bare Co(0001) surface, ordered monolayer of the phosphonic acid C11H25O4P (R-PO(OH)2 → RPO3H* + ½ H2, R = 11-hydroxyundecyl), coverage 3.81 molecules nm⁻², 1 per surface cell by rev-vdW-DF2 (remark: not checked against measurements; uncertain by about 0.2 μB) → change in the ferromagnetic slab's spin moment on coating 0.1 μB per molecule